HSE06 predicts that Ga substituting for Ge (site 1 of 8) in Ge8SSe6Te (Pm) (1 in 16) has a calculated widest band gap in the vicinity of the Fermi level of 0.462 eV and a calculated HOMO-LUMO gap of 0.000 eV.
r2SCANh predicts that a neutral O-site vacancy (site 1 of 3) in FeSO4 (No. 31) (calculated in a cell of 24 atoms) (remark: not the ground state) has a calculated widest band gap in the vicinity of the Fermi level of 2.736 eV, a calculated HOMO-LUMO gap of 2.736 eV, a total magnetic moment per cell of 16 μB and a largest on-site spin moment of 3.631 μB.